Simulation summary

formula & symmetry & case & method & result \\
\hline
cubic ReLiSrBaO$_{6}$ & F$\bar{4}$3m & - & DFT-LDA & arithmetic mean of the Voigt and Reuss shear moduli 63.49 GPa; modulus of elasticity (Hill average) 161.3 GPa; frequency of the highest optical mode at Γ in the computed cell 837.6 cm-1; ν$_{H}$ 0.271; v$_{L}$ (polycrystal) 5.356 km s⁻¹; transverse acoustic velocity v$_{T}$ in polycrystalline form 3.004 km s⁻¹ \\
ordered BiSbSe$_{0.5}$S$_{0.5}$Te$_{2}$ & - & two-dimensional crystal & DFT (PBE) & electron effective mass 0.10 mₑ \\
tetragonal Hg$_{2}$TeSe & P$\bar{4}$m2 & - & DFT (PBEsol) & average volume per atom 31.7 A^3/atom \\
Janus SnSSe & P3m1 & two-dimensional crystal, 3-layer slab & DFT-LDA & cleavage energy E$_{cl}$ 0.20 J m⁻² \\